Calculated properties

| crystal | symmetry | system | method | remark | result |
|---|---|---|---|---|---|
| amorphous gallium-zinc oxide (5:1 Ga:Zn) | - | Ga atom (bonded to 4 O at 1.80 to 1.97 Å), quenched, defect-free, sample ID 7 | HSE06 on r²SCAN geometries | such values missed their lab check; a learned potential made the glass | ⁷¹Ga quadrupole coupling constant (C_Q) 24.6 MHz |
| hydroxylated monoclinic ZrO2(-111), with 4.5 bridging OH per nm² | - | surface Zr atom (bonded to 6 O, and to Se of the adsorbate; 1.7 Å below the adsorbate-free surface's top heavy atom) beside reacted H2Se (split into HSe (on Zr) and H (on O)), coverage 0.75 per nm² | r²SCAN ΔSCF on r²SCAN+rVV10 geometries | its lab check passed, but had no case like this; other products may be lower; less sure for a transition metal in a compound | ΔEB(Zr 3d5/2) relative to the substrate line -0.12 eV; Zr 3d5/2 initial-state shift vs. the substrate line -0.04 eV; relaxation contribution to the Zr 3d5/2 chemical shift with respect to the substrate peak -0.08 eV |
| AB-type Co-on-Co(0001) thermal ALD (A = Co(acac)2, B = H2O) | - | doses: 10 Pa for 2 s then 100 Pa for 10 s, with 5 s purges, acac: acetylacetonate | a mean-field microkinetic model on optB88-vdW//rev-vdW-DF2 (worse than guessing on published processes) | this model missed its lab check; the model has no sink for the precursor's carbon, so any that stays limits growth; saturation is unsure, as dense layers rebuild the surface; no growth of Co, with solid C favoured; that may be false, as this functional puts deposition too far uphill | net Co gain per ALD cycle at a substrate temperature of 100 °C 0.00 atoms/nm² |
| Al2O3-covered Al0.25Ga0.75N(0001) | - | Ga atom (bonded to 3 N at 1.90 to 1.92 Å and 1 F at 1.98 Å; bonded to the added F; 1.2 Å into the Al0.25Ga0.75N from the interface at the Ga face (0001) of Al0.25Ga0.75N) at an O vacancy with added F (charge +1; 0.8 Å into the amorphous Al2O3 from the interface at the Ga face (0001) of Al0.25Ga0.75N) in a stack | r²SCAN ΔSCF on HSE06 geometries | atoms' shifts narrowly missed their lab check; one small model of the interface; the glass has partly ordered | ΔBE(Ga 2p) vs. the interior average of defect-free Al0.25Ga0.75N 1.05 eV |
| NTa2 | P-31m | Sb diffusion by exchange with a vacancy, substituting for Ta, as a complex with a vacant Ta site | optB86b-vdW on r²SCAN geometries | not checked against measurements; activation energies built on it missed their lab check | in-plane migration barrier, (001) plane 4.20 eV; upper bound on the barrier to 3D long-range migration, Em 4.38 eV; peak energy of the highest impurity–vacancy exchange step, measured from the most strongly bound impurity–vacancy pair 3.98 eV |
| V_O near the interfaces of a HfO2/SiO2 bilayer on Si(110) | - | 0.5 Å into the amorphous SiO2 from interface 1, the upper (110) face of Si against SiO2, total charge 0, reaction: Si-Si + HF → Si-F + H-Si | r2SCAN | one path at one site in one model; not checked against measurements | EIS relative to neutral site + HF(g) 1.12 eV; apparent activation energy relative to the separated neutral site and gas-phase HF 1.35 eV; EFS relative to neutral site + HF(g) -1.21 eV |
| HfCpCl3 adsorbed on Si-terminated HfSi(210) (axes b < c < a) | - | - | r²SCAN+rVV10//rev-vdW-DF2 | the same calculation in rev-vdW-DF2 missed its lab check on binding energies | adsorption free energy in the harmonic approximation at 200 °C and 10 Pa -0.96 eV; adsorption free energy in the harmonic approximation at 300 °C and 10 Pa -0.65 eV; adsorption free energy in the harmonic approximation at 400 °C and 10 Pa -0.35 eV |
| protolytic elimination of HBr from Ti(CH3O)Br3 + CH3OH to form Ti(CH3O)2Br2 in the gas phase | - | - | ωB97X-D3(BJ) | - | length of the reacting Ti–Br bond in the first reactant 2.33 Å; Mayer bond order (MBO) of the reactive Ti–Br bond in the first reactant 1.12; q(Ti) (Hirshfeld, reactant 1) 0.40 e; bond distance d(H–O) (reactant 2, reacting bond) 0.96 Å; Mayer bond order of the reacting H-O bond in the second reactant 0.98 |
| zinc-blende InP | - | W dopant on an In site (WIn), total spin moment of 2 μB in the +1 charge state and 1 μB in the 0 charge state | HISS | such barriers missed their lab check, and real ones can be far lower | Eb,n (classical, CC diagram, q = +1 before capture) 0.14 eV; ΔEb for e⁻ capture (Marcus), initial charge state +1 0.14 eV |
| HfO2 | Pca21 | complex of a N dopant on an O site and a Ti dopant on a Hf site (NO–TiHf), charge +3, at a 3-fold site of O, C1 symmetry, local vibrational mode: the only one | RPBE at r²SCAN's lattice | its lab check passed, but had no case like this; the structure may be metastable in r2SCAN | harmonic vibrational frequency 921 cm⁻¹ |
| WOCl4* → WCl4* + O* step on Si-terminated t-WSi2(112) at a CH3 precoverage of 4.8 nm⁻² | - | 1.24 nm² of surface per periodic cell | r²SCAN+rVV10//rev-vdW-DF2 | the same calculation in rev-vdW-DF2 missed its lab check on clean surfaces' barriers; includes a transfer of charge that depends on the cell, and is probably overstated | activation energy from the adsorbed reactant 1.04 eV |
| β-Ga2O3 | C2/m | C on O's site next to Fe on Ga's site, charge +1, spin 2, on the Ga site with 6 O at a mean 2.00 Å and the O site with 3 Ga at a mean 1.87 Å, about Cs symmetry, nucleus: Fe with 5 O at 1.93 to 2.10 Å and 1 C at 2.09 Å, part of the defect and with the most spin | HSE06 | transition-metal guests' couplings missed their lab check; may be spin-contaminated; the orbital term is left out, and may be large | isotropic ⁵⁷Fe hyperfine coupling constant A_iso -27.8 MHz; anisotropic ⁵⁷Fe hyperfine coupling constant b (A∥ = a + 2b) -2.51 MHz |
| amorphous indium-gallium oxide (2:1 In:Ga) | - | O atom (neighbours Ga at 1.89 Å (which has 5 O), Ga at 1.98 Å (5 O), In at 2.12 Å (5 O)), quenched, defect-free, sample ID 6 | LAK ΔSCF on r²SCAN geometries | not checked against measurements; a learned potential made the glass | oxygen 1s core-level binding energy minus its mean value in the film without defects -0.01 eV |
| Si(OH)F2-OSi(OH)3 + NH4⁺/F⁻ (aqueous Si–O cleavage, SiO2 cluster model) | - | 1 M pre-complexed etchant, +3 explicit H2O, associative route | r²SCAN-D4/SMD//B3LYP-D4 | this method missed its lab check | effective activation Gibbs energy at 25 °C (maximum rise above the lowest preceding minimum, reactants included) 53.9 kJ/mol; log10 k (Eyring, per bond, k in s⁻¹, 25 °C, 1 M preassociated etchant) 3.4 |
| c-Si | - | complex of a substitutional Bi dopant and a substitutional In dopant (BiSi–InSi), charge 0, atom: Si with 3 Si at 2.33 Å and 1 In at 2.49 Å, 2.5 Å from the defect | r²SCAN ΔSCF | such values missed their lab check; one k-point can split like atoms by about 0.3 eV; the frozen core may make Si's shifts 10 to 20% too large | Si 2p BE shift vs. pristine crystal -0.49 eV; initial-state Si 2p binding-energy shift with respect to the pristine crystal -0.43 eV; ΔEB(Si 2p) due to final-state effects (vs. the pristine host) -0.06 eV |
| the reaction chd* → cyclo[CH2CHCHCHCHCH]* + H* on Si/Ti-terminated Ti5Si3(0001) | - | chd: 1,3-cyclohexadiene | r²SCAN+rVV10//rev-vdW-DF2 | not checked against measurements; run without spin, with rev-vdW-DF2's change with spin added; the program warned about an electronic state | reaction energy for separately adsorbed reactants and products -1.07 eV |
| otherwise Cl-saturated Ge(001)(2×1) | - | reaction F* + H* → HF(g) (recombinative desorption) at the two atoms of one dimer (Ge-F and Ge-H), cell cross-section 2.56 nm² parallel to the surface | transition-state theory on HSE06-D3(BJ)//r²SCAN+rVV10 | r2SCAN+rVV10 missed its lab check on barriers | common logarithm of the reaction rate constant over the barrier (s⁻¹) at T = 300 °C -1.9; common logarithm of the reaction rate constant over the barrier (s⁻¹) at T = 400 °C 0.4; common logarithm of the reaction rate constant over the barrier (s⁻¹) at T = 500 °C 2.0 |
| hydrogen interstitial defect in amorphous In-Ga-Zn oxide of metal composition In:Ga:Zn = 3:1:1 | - | EF at CBM, ½H2 as reference state, 168-atom structure no. 2 | r2SCAN | a learned potential made the glass; the activation energy is too high, to judge by measurements | ΔEf(min) + ΔEm(long-range) for charge state +1 -0.22 eV |
| normally bonded Si-Si pair close to the interface in SiO2-on-Si(001) model 2 | - | 1.9 Å into the Si from interface 1, total charge 0, reaction: Si-Si + NH3 → Si-NH2 + H-Si | HSE06 | one path at one site in one model; an end point may not be fully relaxed; not checked against measurements | EFS relative to neutral site + NH3(g) 0.17 eV |
| Mo | Im-3m | Cu-P complex formed by replacing two Mo atoms with one Cu and one P, 108-site cell, d_pair = 3.29 Å, site-to-site distance 3.15 Å, 4 host neighbors in common | r2SCAN | this method missed its lab check on indium's pairs in Cu and Ag | binding energy (positive for attraction) 0.140 eV |
| the aqueous oxidation of the Si-Si bond of Si(OH)-Si at a corner of a ten-atom cage cut from silicon and capped with H, as on a (111) face (a cluster model of silicon) by H2O2 with F⁻ | - | 3 further explicit waters, etchant at 1 mol/L, its parts already together, multistep oxidation | LC-ωPBE-D3(BJ)/SMD//B3LYP-D4 | this method missed its lab check | free energy of the pre-reaction complex with respect to the isolated reactants at 25 °C 8.6 kJ/mol; ΔG(INT) vs. separated reactants (adduct, 25 °C) 70.6 kJ/mol; Gibbs free energy of TS2 (Si–O formation, Si–Si and O–O cleavage, H transfer) relative to the separated reactants at 25 °C 97.7 kJ/mol; Gibbs energy ΔG of the post-reactive complex relative to the reactants at infinite separation (25 °C) -478.0 kJ/mol |
| SiF3-NHSiH3 + HF reaction in water (Si–N bond breaking, silicon nitride cluster model) | - | 2 additional explicit water molecules, 1 M etchant, associative mechanism | PBE0-D3(BJ)/SMD//B3LYP-D4 | this method missed its lab check | free energy of the pre-reaction complex with respect to the isolated reactants at 25 °C 28.2 kJ/mol; G_rel of the Si–F bond-forming, H-transfer transition state TS1 (25 °C, zero at separated reactants) 33.8 kJ/mol; free-energy difference at 25 °C (first intermediate, an adduct, minus separated reactants) 13.9 kJ/mol; Gibbs energy ΔG of the 2nd intermediate (addition complex) relative to the infinitely separated reactants at 25 °C -19.6 kJ/mol; G_rel of the 3rd TS (Si-O bond-forming step, T = 25 °C, zero at separated reactants) -7.6 kJ/mol; relative free energy ΔG of the adduct INT3 at 25 °C with the separated reactants as reference -40.6 kJ/mol |
| bare Rh(111) | - | C atom (in C4CrO4; bonded to O and Cr, and to Rh of the surface; C-O 1.21 Å, C-Cr 1.90 Å, C-surface Rh 2.10 Å) of reacted Cr(CO)6 (split into C4CrO4 (on Rh) and 2 × CO (on Rh)), coverage 1.01 per nm² | r²SCAN+rVV10 | other products may be lower | z − z(top heavy atom of the adsorbate-free surface) 1.9 Å |
| the reaction SiH2Cl2* → SiHCl2* + H* on Si-terminated NiSi2(111) precovered with 1.7 PF3 per nm² | - | 1.15 nm² cell | harmonic transition-state theory on optB88-vdW//rev-vdW-DF2 | the same calculation in rev-vdW-DF2 missed its lab check on clean surfaces' barriers; an adsorbed state may be short-lived | log10 kf(200 °C) in s⁻¹ 7.6; log10 kf(300 °C) in s⁻¹ 8.4; log10 kf(400 °C) in s⁻¹ 8.9; log10 of the reverse rate constant in s⁻¹ at 300 °C, per site at unit coverages 1.3 |
| NNb2 | P-31m | Mg diffusion by exchange with a vacancy, substituting for Nb, as a complex with a vacant Nb site | r2SCAN | this method missed its lab check | activation energy of diffusion at a fixed vacancy concentration 3.20 eV |
| N dangling bond (backed by two Si) near the interface of Si3N4 on GaN(1-100) | - | 1.5 Å from interface 1 on the amorphous Si3N4 side | HISS | one site in one model; the same calculation in HSE06 missed its lab check | defect effective U parameter centered on charge state 0 0.83 eV |
| zinc-blende AsGa | - | complex of a Sn dopant on a Ga site and the Ga vacancy (SnGa–VGa), -1 charge state, S = 1/2, symmetry close to C1 | HSE06 | probably depends on the cell's size; sensitive to the k-mesh | net spin magnetization summed over all As sites 0.86 electrons; net spin magnetization summed over all Ga sites 0.14 electrons; net spin magnetization summed over all Sn sites 0.00 electrons |
| reaction Al(C2H5)2(acac)* → Al(C2H5)2* + acac* on Al/Cu-terminated θ-CuAl2(101) | - | acac: acetylacetonate | harmonic transition-state theory on RPBE//rev-vdW-DF2 | the barrier may be far too high, as the path may not begin at the reactant's lowest pose; DFT didn't follow the whole path | log10 of the reverse rate constant in s⁻¹ at 300 °C, per site at unit coverages 4.7; log10 γ at 300 °C, γ = reaction probability per gas-surface collision -17.0 |
| Te-substituted AlAs (F-43m, As-site dopant fraction 6.25%, dopant concentration 1.4×10²¹ cm⁻³) | - | periodically repeated neutral dopants, lattice constants fixed at the undoped r2SCAN values, no SOC | LAK on r²SCAN geometries | not checked against measurements | penetration of the Fermi level into the conduction band of the impurity-free host with as many electrons in a uniform positive background 0.446 eV |
| clean Al(111) | - | ordered monolayer of the alcohol C4H10O (R-OH → RO* + ½ H2, R = butyl), coverage 3.63 molecules nm⁻², 1 per surface cell | r²SCAN+rVV10 on rev-vdW-DF2 geometries | this kind of calculation missed its lab check; such changes were mostly too negative; a thicker slab binds a little more weakly | work function difference (coated minus uncoated) -1.50 eV |
| amorphous In-Ga oxide (In:Ga = 3:1) | - | In atom (bonded to 6 O; 3.40 Å from the defect) at an O vacancy holding one H (charge +1; as H on metal; the missing O was bonded to 2 In and 2 Ga; nearest metals Ga at 1.9 Å, In at 2.3 Å, Ga at 2.4 Å, In at 2.5 Å and Ga at 3.4 Å) | r2SCAN | not checked against measurements; a learned potential made the glass; the structure isn't a minimum in HSE06; includes a lasting rearrangement of the glass; without the cell's charged background, about 0.2 eV higher per unit of positive charge; with the core hole its sign may differ | ΔEB(In 1s, initial state) with respect to the pristine-film In average -0.31 eV; In 1s binding energy shift in the initial-state approximation, relative to the same atom without the defect 0.07 eV |
| Ru(0001), with a quarter layer of O in hcp hollows (2×2) | - | surface Ru atom (bonded to O and 9 Ru, and to 2 C and Co of the adsorbate; 1.0 Å below the adsorbate-free surface's top heavy atom; one of 3 alike) beside intact adsorbed Co(CO)3(NO), coverage 0.99 per nm² | PBEsol ΔSCF on r²SCAN+rVV10 geometries | its lab check passed, but had no case like this | EB(Ru 3d5/2) (EF = 0, calibrated to one experimental line) 280.21 eV; ΔEB(Ru 3d5/2) relative to the substrate line 0.22 eV |